| compound | symmetry | case | method | remark | result |
|---|---|---|---|---|---|
| Ca3Al2O6 | I4/mmm, No. 139 | Al interstitial (Al_i) | r²SCAN with HSE06 band edges | further charges may be stable | emission FWHM at 300 K for hole capture in charge state +2 0.74 eV |
| RbNa2TmF6 | R3 | Mg on Na's site, site 3a at 0 0 0.22 | r²SCAN with HSE06 band edges | further charges may be stable | emission FWHM at 300 K for hole capture in charge state 0 0.78 eV |
| Ca3VN3 | Cmcm | Ca vacancy, site 4c at 0 0.11 0.25 | r²SCAN with HSE06 band edges | further charges may be stable | PL band width W(300 K) for electron capture by the -1 state 0.29 eV |
| B6P | R-3m, No. 166 | Ge at the P position (Ge_P) | r²SCAN with HSE06 band edges | - | PL band width W(300 K) for electron capture by the 0 state 0.33 eV |